{"formula": "HfMnRu2", "sg": "P4/mmm", "case": "99Ru Mössbauer spectrum", "xc": "r²SCAN", "Ru isomer shift δ (vs. Ru metal) [mm/s]": -0.14, "signed quadrupole coupling constant (QCC) of Ru [mm/s]": -0.27, "EFG Vzz (Ru) [×10²¹ V/m²]": -3.55, "(Vxx − Vyy)/Vzz at the Ru site": 0.71}